ordered Hf₀.₅Zr₀.₅O₂ (Pc), complex formed by W incorporated on the Hf sublattice and Si incorporated on the Hf sublattice, polar orthorhombic phase, Hf and Zr in alternate (001) planes, charge -1, spin 3/2, about C1 symmetry, nucleus: Zr with 7 O at 2.05 to 2.28 Å, 3.42 Å from the atom with the most spin | r2SCAN on HSE06 geometries (remark: hardly checked against measurements for such a metal; the isotropic part lacks core polarization; in a test radical the isotropic part was over 25% off the all-electron value) | Zr-91 spin-dipolar hyperfine constant A_dip (A∥ = A_iso + 2A_dip) -0.26 MHz
monoclinic ZrO₂, Mo incorporated on the Zr sublattice, charge 0, spin 1, about C1 symmetry, nucleus: Zr with 7 O at 2.06 to 2.26 Å, 3.45 Å from the atom with the most spin | DD-PBE0 on HSE06 geometries (remark: hardly checked against measurements for such a metal; the isotropic part lacks core polarization) | Zr-91 spin-dipolar hyperfine constant A_dip (A∥ = A_iso + 2A_dip) -0.39 MHz